Calculated properties

Ga24Co11P [No. 139]
functional: r2SCAN
net magnetic moment: 0.00 μB/atom

BiNiO5As [No. 2], (100) slab
functional: r²SCAN+U+rVV10
ionization energy: 5.89 eV

LuGa7B8F32 [No. 121]
functional: r2SCAN
density: 2.68 g/cm³
energy above competing phases: 132 meV/atom
cohesive energy: 4.73 eV/atom

Ga3Sr3N5 [No. 2]
functional: r²SCAN+rVV10
shear modulus: 50 GPa
Young's modulus: 129 GPa